DFT results

## Ba<sub>2</sub>BiSn<sub>2</sub> (space group No. 65)
r²SCAN+rVV10 results
band centre from the Fermi level (filled shells, Bi 6s): -10.54 eV
electrons per atom (filled shells, Bi 6p): 4.2
band centre from the Fermi level (filled shells, Bi 6p): -1.84 eV

## AsCu<sub>2</sub>Se<sub>3</sub> (space group No. 43)
r2SCAN results
band centre from the Fermi level (filled shells, Se 4p): -3.53 eV

## As<sub>3</sub>GeLa<sub>6</sub>P<sub>2</sub> (space group No. 12)
r²SCAN+rVV10 results
band centre from the Fermi level (filled shells, P 3p): -1.54 eV

## C<sub>3</sub>P<sub>3</sub>Ta<sub>4</sub>Ti<sub>2</sub> (space group No. 15)
r2SCAN results
band centre from the Fermi level (filled shells, P 3p): -4.30 eV